Q: What does r2SCAN give for LaYBi [I4/mmm]?
A: The formation energy from the elements is -0.9 eV/atom.

Q: What does r2SCAN+rVV10 give for KPbNbTcO₆ [P4mm]?
A: The formation energy from the elements is -2.2 eV/atom.

Q: What does r2SCAN give for LuSc₃N₄ [Pm-3m]?
A: The formation energy from the elements is -2.1 eV/atom.

Q: What does r2SCAN give for TiVFe₂Co₄ [P4/mmm]?
A: The formation energy from the elements is -0.2 eV/atom.

Q: What does PBEsol give for Sr₂SiP₄ [I-42d]?
A: The formation energy from the elements is -0.8 eV/atom.

Task: estimate the r2SCAN+rVV10 result for MnCrS₂ [C2/m].
Answer: formation energy from the elements -1.0 eV/atom

Task: estimate the r2SCAN+rVV10 result for BaNi₂Ge₂ [C2/m].
Answer: formation energy from the elements -0.5 eV/atom

Task: estimate the HSE06 result for NaLiTiO₃ [C2/m].
Answer: formation energy from the elements -2.6 eV/atom

Q: What does r2SCAN give for Au₂NbSe₂ [Imm2]?
A: The formation energy from the elements is -0.4 eV/atom.

Q: What does r2SCAN+rVV10 give for MoKrI₃ [P-6m2]?
A: The formation energy from the elements is -0.3 eV/atom.

Q: What does PBE give for NaMnFeH₇ [Imm2]?
A: The formation energy from the elements is 0.1 eV/atom.

Q: What does PBE give for rhombohedral BiAlO₃?
A: The formation energy from the elements is -2.0 eV/atom.